Calculated properties

We ran rev-vdW-DF2 on BaGa₂Ge₂(101̄1) surface (space group P3̄m1, #164) (slab thickness = 10.0 Å) (remark: doubtful) and found that its work function is 3.55 eV.
We ran BEEF-vdW on Hf3BSe3 (space group P21/m) (remark: doubtful: it includes the strain energy of another functional's geometry) and found that its formation energy is -1.15 eV per atom.
We ran r2SCAN on the Ge_{In} defect (4-fold site) in MgLa₂Zn₄In₃ (space group C222, #21) (1 out of 9) and found that its lattice constant a is 6.335 Å, its lattice constant b is 6.326 Å, its lattice constant c is 11.22 Å, its mean distance from the doped site to its 4 nearest neighbours is 2.621 Å and its change in volume per atom is -1.373 %.
When a neutral Ti-on-Sb antisite (next to 3 Ti and 3 Zr) in Zr3TiSb2As2 (space group P3m1) (32-atom cell) is calculated with v2-sregTM, the density of states within about 0.4 eV of the Fermi level is 0.613 states/eV per atom.
When Ag₂GaBO₄(100) surface (space group I4̄, #82) (slab thickness = 7.3 Å) is calculated with HSE06, the calculated band gap is 2.36 eV.
We ran r2SCAN on HfTa₅Mo₄(101) surface (space group P4/mmm, #123) (slab thickness = 9.5 Å) and found that its work function is 3.72 eV.
When perovskite calcium ruthenium trioxide(001) surface (slab thickness = 10.6 Å) is calculated with r²SCAN+rVV10 (remark: doubtful: it includes the strain energy of another functional's geometry), the surface energy is 1.66 J/m².
When the Si_{As} defect in Sc₄AsSe₃ (space group I4/mmm, #139) (1 out of 4) is calculated with HSE06, the density of states within about 0.4 eV of the Fermi level is 0.351 states/eV per atom.